gas-phase proton-transfer reaction MoCl₄ + CH₃CH₂OH → Mo(CH₃CH₂O)Cl₃ + HCl; ωB97M-V//ωB97X-D3(BJ) (remark: this method missed its lab check on transition metals' reaction enthalpies); heat of reaction ΔH at 298 K 4.4 kJ/mol; reaction Gibbs energy Δ_rG at 100 °C and 1 bar 6.0 kJ/mol; reaction Gibbs energy Δ_rG at 200 °C and 1 bar 7.0 kJ/mol; reaction Gibbs energy Δ_rG at 300 °C and 1 bar 8.0 kJ/mol; reaction Gibbs energy Δ_rG at 400 °C and 1 bar 8.9 kJ/mol
gas-phase proton-transfer reaction HfH₃(CH₃O) + H₂ → HfH₄ + CH₃OH; CCSD(T)//ωB97X-D3(BJ) (remark: the same calculation in ωB97M-V missed its lab check on transition metals' reaction enthalpies); heat of reaction ΔH at 298 K 223.9 kJ/mol
homogeneous gas reaction in which WH₂(CH₃)₄ and SiH₄ swap ligands to yield WH₃(CH₃)₃ and SiH₃CH₃; ωB97M-V//ωB97X-D3(BJ) (remark: not checked against measurements); heat of reaction ΔH at 298 K -57.4 kJ/mol; reaction Gibbs energy Δ_rG at 100 °C and 1 bar -61.0 kJ/mol; reaction Gibbs energy Δ_rG at 200 °C and 1 bar -62.2 kJ/mol; reaction Gibbs energy Δ_rG at 300 °C and 1 bar -63.4 kJ/mol; reaction Gibbs energy Δ_rG at 400 °C and 1 bar -64.7 kJ/mol
gas-phase proton-transfer reaction WOF₄ + PH₃ → WO(PH₂)F₃ + HF; r2SCAN-D4//ωB97X-D3(BJ) (remark: the same calculation in ωB97M-V missed its lab check on transition metals' reaction enthalpies); heat of reaction ΔH at 298 K 111.4 kJ/mol
gas-phase protonolysis Rh(acac)(cod) + H₂O₂ → Rh(OOH)(cod) + Hacac, Hacac: acetylacetone (enol), acac: acetylacetonate, cod: 1,5-cyclooctadiene; r2SCAN-D4//ωB97X-D3(BJ) (remark: the same calculation in ωB97M-V missed its lab check on transition metals' reaction enthalpies); heat of reaction ΔH at 298 K 85.0 kJ/mol
Ga(CH₃)₃ + CH₃C(O)OH → Ga(CH₃C(O)O)(CH₃)₂ + CH₄ (protonolysis, gas phase); ωB97M-V//ωB97X-D3(BJ); heat of reaction ΔH at 298 K -159.5 kJ/mol; reaction Gibbs energy Δ_rG at 100 °C and 1 bar -143.4 kJ/mol; reaction Gibbs energy Δ_rG at 200 °C and 1 bar -139.1 kJ/mol; reaction Gibbs energy Δ_rG at 300 °C and 1 bar -134.7 kJ/mol; reaction Gibbs energy Δ_rG at 400 °C and 1 bar -130.3 kJ/mol
gas-phase proton-transfer reaction Ti(CH₃O)₂Br₂ + CH₃OH → Ti(CH₃O)₃Br + HBr; ωB97M-V//ωB97X-D3(BJ) (remark: this method missed its lab check on transition metals' reaction enthalpies); heat of reaction ΔH at 298 K 11.9 kJ/mol; reaction Gibbs energy Δ_rG at 100 °C and 1 bar 20.7 kJ/mol; reaction Gibbs energy Δ_rG at 200 °C and 1 bar 23.4 kJ/mol; reaction Gibbs energy Δ_rG at 300 °C and 1 bar 26.0 kJ/mol; reaction Gibbs energy Δ_rG at 400 °C and 1 bar 28.5 kJ/mol
homogeneous gas reaction in which WH₂(O)Cl₂ and BH₃ swap ligands to yield WH₃(O)Cl and BH₂Cl; PBE0-D3(BJ)//ωB97X-D3(BJ) (remark: not checked against measurements); heat of reaction ΔH at 298 K 1.3 kJ/mol
the gas-phase protolysis IrH(PF3)4 + HCl → IrCl(PF3)4 + H2; PW6B95-D3(BJ)//ωB97X-D3(BJ) (remark: the same calculation in ωB97M-V missed its lab check on transition metals' reaction enthalpies); heat of reaction ΔH at 298 K 16.7 kJ/mol
homogeneous gas reaction AlH(CH₃)₂ + GeH₂ → Al(GeH₃)(CH₃)₂ (bond insertion); PBE0-D3(BJ)//ωB97X-D3(BJ); heat of reaction ΔH at 298 K -201.9 kJ/mol
gas-phase proton-transfer reaction Ta(CH₃O)₂(CH₃)Cl₂ + CH₃OH → Ta(CH₃O)₃Cl₂ + CH₄; PBE0-D3(BJ)//ωB97X-D3(BJ) (remark: the same calculation in ωB97M-V missed its lab check on transition metals' reaction enthalpies); heat of reaction ΔH at 298 K -146.3 kJ/mol
gas-phase proton-transfer reaction Mo(CH₂CHCH₂)₄ + CH₃OH → Mo(CH₂CHCH₂)₃(CH₃O) + CH₃CHCH₂; PW6B95-D3(BJ)//ωB97X-D3(BJ) (remark: the same calculation in ωB97M-V missed its lab check on transition metals' reaction enthalpies); heat of reaction ΔH at 298 K -7.6 kJ/mol